According to HSE06@PBE, Li2BiNbO6 (R-3) has a theoretical E_gap of 3.0 eV.
According to LAK, FeCdO2 (P4/mmm, No. 123) has a net spin moment of 1.0 μ_B/atom.
At the vdW-DF-cx level, ordered TiSi0.5Ge0.5 (C2/m, No. 12) (under biaxial strain of -3.6% in the (001) plane) shows a density of states within about 0.2 eV of the Fermi energy of 0.483 states/eV per atom and a Fermi-surface average of v_F of 3.507 10⁵ m/s.
At the DFT (PBEsol) level, a 2D sheet of CdBrI shows a theoretical E_gap of 2.6 eV.
At the DFT (PBEsol) level, MnFe2Pd4Pt5 (Pmm2) (+2% uniaxial strain along [010], other dimensions held) shows an average nearest-neighbour interatomic distance of 2.709 Å, a min. Pd–1NN distance of 2.697 Å and a first-shell Pd bond distance (max.) of 2.771 Å.
According to PBE+D3(BJ), TiPbCl6 (R3, No. 146) has a directional harmonic mean hole mass ⟨1/m_h*⟩⁻¹ of 2.279 m₀, a Voigt–Reuss–Hill shear modulus of 5.79 GPa, a Hill-averaged Young's modulus of 15.31 GPa, an elastic stiffness coefficient c11 of 25.58 GPa and an elastic stiffness coefficient c12 of 16.55 GPa.
At the MACE-MPA-0 (machine-learned potential) level, antiperovskite SnSr3O (Pm-3m, No. 221) shows a Voigt–Reuss–Hill shear modulus of 36.87 GPa, a Hill-averaged Young's modulus of 87.46 GPa, an elastic stiffness coefficient c11 of 87.53 GPa, an elastic stiffness coefficient c12 of 25.88 GPa, an elastic stiffness coefficient c44 of 41.56 GPa and an isotropic Poisson ratio (VRH) of 0.186.
At the DFT (PBE) level, a 2D sheet of ordered MoSe0.5Te1.5 (remark: doubtful) shows a valence band maximum below the vacuum level of 5.1 eV.
According to PW91, ordered Hf0.25Ti0.75O2 (P-4m2, No. 115) has an enthalpy of formation of -3.3 eV/atom.
At the DFT (PBEsol) level, PtNa2O2 (Immm, No. 71) ([001] axis strained uniaxially by +1%) shows a strain energy E_s of 0.307 meV per atom and a uniaxial stress (+ tensile, − compressive) of 0.990 GPa.
According to HSE06@PBE, NbBiCa2O6 (Amm2, No. 38) (fixed Sr2BiNbO6 cell) has a theoretical E_gap of 4.4 eV.
According to PET-OMAD-S (machine-learned potential), GeSc2Se2Te2 (Imm2, No. 44) (remark: without LO-TO splitting) has a highest Γ-point phonon frequency of 238 cm⁻¹.